DFT results

O-deficient site (V_O) with 2 H added, close to the a-HfO$_2$/a-SiO$_2$ interface, z = 1.2 Å into amorphous HfO$_2$, with z = 0 at interface 1
functional: r2SCAN
remark: one site in one model; the passivant doesn't stay bonded at the defect; this method missed its lab check
O-H bond length (charge state +4): 0.985 Å
harmonic O-H stretch wavenumber (charge state +4): 3343 cm-1
anharmonic O-H stretch wavenumber (charge state +4): 3036 cm-1
harmonic O-D stretch wavenumber (charge state +4): 2434 cm-1
anharmonic O-D stretch wavenumber (charge state +4): 2274 cm-1